Computed values

Crystal & Case & Method & Remark & Result \\
\hline
a free-standing (100) film of 6 cation layers cut from monoclinic (P21/c) HfO2 & at +1.5% biaxial strain, bare & HSE06 on r²SCAN+rVV10 geometries & not checked against measurements & surface energy (mean of both faces, relative to the equally strained crystal) 1.77 J/m²; energy relative to the bulk monoclinic (P21/c) phase without strain 533.5 meV per cation; energy of the equally strained crystal that it was cut from relative to the bulk monoclinic (P21/c) phase without strain 18.2 meV per cation; magnitude of the difference between its faces' vacuum levels 0.00 eV \\
a free-standing (100) film of 6 cation layers cut from polar orthorhombic (Pca21) ZrO2 & polar axis c, bare & r²SCAN on r²SCAN+rVV10 geometries & not checked against measurements & surface energy (mean of both faces) 1.50 J/m²; energy relative to the bulk monoclinic (P21/c) phase 452.9 meV per cation; energy of the crystal that it was cut from relative to the bulk monoclinic (P21/c) phase 50.0 meV per cation; magnitude of the difference between its faces' vacuum levels 0.00 eV \\